Computed values

r2SCAN+rVV10 predicts that a surface Hf atom (bonded to 5 F and 3 O; 2.1 Å below the adsorbate-free surface's top heavy atom) beside reacted HfI4 (split into HfI3 (on F) and I (on Hf)) on fluorinated monoclinic HfO$_{2}$($\bar{1}$11) surface (18.3 F/nm²) (surface coverage 0.76 nm⁻²) (remark: the surface is metastable, as it has a lower form; other products may be lower) has a shortest bond length Hf-F of 1.90 Å, a longest bond length Hf-F of 2.31 Å, a shortest bond length Hf-O of 1.95 Å and a longest bond length Hf-O of 2.25 Å.